Calculated properties

Compound & Symmetry & Case & Functional & Remark & Result & experimental value \\
\hline
rhombohedral As1 Pa2 S1 & R$\bar{3}$m & - & DFT (r2SCAN) & - & bulk modulus B 132 GPa & - \\
cubic Ru3 Ta1 & Pm$\bar{3}$m & (111) face & DFT (r2SCAN) & - & electron work function 4.72 eV & - \\
monoclinic ordered AlSb$_{0.8}$P$_{0.2}$ & C2 & - & r²SCAN+rVV10 & - & net magnetization 0.00 μB per atom & - \\
Y2ScBi2Te & P63/mmc & (10-10) surface & DFT (r2SCAN) & - & surface energy γ 0.69 J m⁻² & - \\
orthorhombic ordered Sr$_{0.5}$Ca$_{0.5}$TiO$_{3}$ & Cmcm & - & hybrid DFT (HSE06) & - & theoretical energy band gap 3.58 eV & - \\
monoclinic Cu1 Ni2 O4 & C2/c & - & r²SCAN+U & - & theoretical energy band gap 0.58 eV & - \\
monoclinic Bi3 Ga1 Te6 & P2$_{1}$/c & - & r²SCAN+rVV10 & - & ΔE$_{f}$ -0.29 eV/atom & - \\
MgZnScAlS5 & P3m1 & - & optB86b-vdW & - & cell volume per atom 20.2 Å³ per atom & - \\
tetragonal Ga1 Nb1 O6 Ru1 & P4$_{2}$nm & - & DFT (r2SCAN) & - & ΔE$_{f}$ -2.05 eV/atom & - \\
trigonal As2 Cd2 Mg1 & P$\bar{3}$m1 & - & r²SCAN+rVV10 & - & crystallographic density D$_{x}$ 6.03 g/cc; energy relative to competing phases 24 meV per atom; crystal binding energy relative to isolated atoms 2.46 eV/atom & - \\
LaTiVO6 & P-1 & - & DFT (r2SCAN) & - & cell volume per atom 13.5 Å³ per atom & - \\
YSi5 & P-1 & - & DFT (r2SCAN) & - & theoretical energy band gap 0.00 eV & - \\
hexagonal Li5 Sb1 Se1 & P6$_{3}$/mmc & - & DFT (r2SCAN) & - & cell volume per atom 19.3 Å³ per atom & - \\
tetragonal Cr1 Mn2 O6 & P4$_{2}$/mnm & - & DFT (r2SCAN) & - & theoretical energy band gap 0.68 eV & - \\
monoclinic La2 Ni1 & C2/m & - & DFT (r2SCAN) & - & largest atom-resolved magnetic moment 0.08 μ_B; magnetization 0.06 T; absolute spin polarisation at the Fermi level 1 %; energy change from FM to the most stable non-FM ordering 7 meV per magnetic atom & - \\
SrLa2MnO6 & P21/c & - & r²SCAN+U & - & crystallographic density D$_{x}$ 6.14 g/cc; energy relative to competing phases 67 meV per atom & - \\
Cs2Sn2Se3 & P213 & - & rev-vdW-DF2 & - & cell volume per atom 36.6 Å³ per atom & - \\
monoclinic As4 Ca4 Hf1 & C2/c & - & r²SCAN+rVV10 & - & cell volume per atom 23.6 Å³ per atom & - \\
triclinic Cs4 In1 Li1 Sn3 & P$\bar{1}$ & - & DFT (r2SCAN) & - & net magnetization 0.00 μB per atom & - \\
SrNi4Si & C2/m & - & DFT (r2SCAN) & - & crystallographic density D$_{x}$ 6.52 g/cc; energy relative to competing phases 32 meV per atom; crystal binding energy relative to isolated atoms 4.49 eV/atom; total DOS at the Fermi energy 0.56 per eV per atom & - \\
cubic As4 W1 Zn3 & P$\bar{4}$3m & - & r²SCAN+rVV10 & - & cell volume per atom 23.0 Å³ per atom & - \\
BC6N & R3m & - & DFT (r2SCAN) & - & crystallographic density D$_{x}$ 3.51 g/cc; energy relative to competing phases 214 meV per atom; crystal binding energy relative to isolated atoms 7.21 eV/atom & - \\
P3N5 & P21/c & - & DFT (r2SCAN) & - & ΔE$_{f}$ -0.32 eV/atom & P3N5 (phase not stated): formation enthalpy -298 kJ/mol \\
orthorhombic Cr2 Mo1 O6 & Pbcn & - & r²SCAN+U & the magnetic order is undecided & net magnetization 0.00 μB per atom & - \\